Calculated properties

r²SCAN+D3(BJ) predicts that a neutral O vacancy (next to 1 Hf and 2 Ti) in orthorhombic Hf2TiGeO8 in Pmmm (pure-element reservoirs, 36-atom supercell) has an E_form of 5.9 eV. HSE06 hybrid DFT gives a neutral Al-on-Sc antisite in hexagonal Sc2ZrAl6 in P6/mmm (pure-element reservoirs, 54-atom supercell) (remark: doubtful: it includes the strain energy of another functional's geometry) an E_form of 2.0 eV. BEEF-vdW predicts that a neutral Si vacancy in orthorhombic TiSi in Cmmm (32-atom cell, Ti-rich growth conditions) has an E_form of 0.9 eV. r²SCAN+rVV10+SOC predicts that a neutral Al-on-Ga antisite (next to 4 As) in orthorhombic Ga2Al3As3Sb2 in Imm2 (pure-element reservoirs, 30-atom supercell) (remark: doubtful: it includes the strain energy of another functional's geometry) has an E_form of -0.3 eV. DFT (PBEsol) predicts that the neutral N interstitial in triclinic Mg8Rh2Au in P-1 (pure-element reservoirs, 33-atom supercell) has an E_form of -0.3 eV. DFT (PBEsol) predicts that a neutral Ru vacancy in orthorhombic RuSbP in Pmn21 (pure-element reservoirs, 24-atom supercell) has an E_form of 3.2 eV. r²SCAN+D3(BJ) predicts that a neutral Ta-on-La antisite (site 2 of 2) in rhombohedral KLa2TaO6 in R3 (pure-element reservoirs, 30-atom supercell) (remark: doubtful) has an E_form of 4.3 eV. r2SCAN meta-GGA predicts that a neutral Ti-on-Al antisite (site 2 of 2) in orthorhombic Al4TiGeO10 in Amm2 (pure-element reservoirs, 48-atom supercell) has an E_form of 0.7 eV. GAM gives a neutral Rh-on-Hf antisite in cubic HfRh2Zn in Fm-3m (pure-element reservoirs, 32-atom supercell) (remark: doubtful: it includes the strain energy of another functional's geometry) an E_form of 2.4 eV. HSE06 hybrid DFT predicts that a neutral N-on-Br antisite in orthorhombic Li5NBr2 in Immm (pure-element reservoirs, 40-atom supercell) (remark: doubtful: it includes the strain energy of another functional's geometry) has an E_form of 6.4 eV. r²SCAN+SOC predicts that a neutral Zr vacancy (site 1 of 4) in Zr4NbCN4 in Cm (30-atom cell, from the pure elements) (remark: doubtful: it includes the strain energy of another functional's geometry) has an E_form of 3.0 eV. HSE06+D3(BJ) predicts that a neutral Mo vacancy in orthorhombic TiMo2NbS8 in Imm2 (pure-element reservoirs, 24-atom supercell) (remark: doubtful: it includes the strain energy of another functional's geometry) has an E_form of 6.8 eV. DFT-LDA gives a neutral Zr vacancy (site 1 of 2) in orthorhombic YZr3N4 in Cmmm (pure-element reservoirs, 32-atom supercell) (remark: doubtful: it includes the strain energy of another functional's geometry) an E_form of 5.3 eV. DFT (PBEsol) gives a neutral Te-on-Se antisite in hexagonal Fr3TeSe in P-6 (pure-element reservoirs, 30-atom supercell) an E_form of 0.3 eV. N12 gives a neutral Ti vacancy in rhombohedral CaIn2TiO6 in R3 (pure-element reservoirs, 40-atom supercell) (remark: doubtful: it includes the strain energy of another functional's geometry) an E_form of 14.8 eV. r2SCAN meta-GGA predicts that a neutral Sb vacancy (next to 1 Al and 3 In) in trigonal InAl2As2Sb in P3m1 (pure-element reservoirs, 48-atom supercell) has an E_form of 1.0 eV. SOGGA gives the neutral H interstitial in tetragonal BaCa4Zn in P4/mmm (pure-element reservoirs, 24-atom supercell) (remark: doubtful: it includes the strain energy of another functional's geometry) an E_form of -0.7 eV. PET-OMAD-S (machine-learned potential) predicts that a neutral Mg vacancy in monoclinic Ca4MgSn3 in C2/c (pure-element reservoirs, 32-atom supercell) has an E_form of 1.7 eV. r2SCAN meta-GGA predicts that a neutral O vacancy (site 3 of 4) in monoclinic SnZrGe2O7 in C2 (pure-element reservoirs, 33-atom supercell) has an E_form of 3.9 eV. r²SCAN+D4 predicts that a neutral Se-on-Si antisite in Na2BaSiSe4 in I-42m (32-atom cell, from the pure elements) has an E_form of 3.4 eV. MACE-MPA-0 (machine-learned potential) predicts that the neutral Cd self-interstitial in monoclinic CdSn5Te6 in C2/m (pure-element reservoirs, 36-atom supercell) has an E_form of 0.9 eV. TM predicts that a neutral Ba vacancy in orthorhombic BaAgSi in Immm (pure-element reservoirs, 24-atom supercell) (remark: doubtful: it includes the strain energy of another functional's geometry) has an E_form of 3.5 eV. TM gives a neutral Hg vacancy in Hg3S2F2 in I213 (28-atom cell, from the pure elements) (remark: doubtful: it includes the strain energy of another functional's geometry) an E_form of 1.7 eV. DFT (PBEsol) gives a neutral Fr interstitial in Fr2HCl in R-3m (28-atom cell, from the pure elements) an E_form of 2.1 eV.